Computed values

Crystal  Symmetry  Case  Method  Wire-grid extinction ratio at 292 nm [dB]  Wire-grid transmittance at 292 nm [%]
Nb2VO4  Pnnm, orthorhombic  gap: HSE06, wavelength: 292, period: 80, width: 24, height: 120  Meep, on r²SCAN+U with the gap of HSE06  25.3  66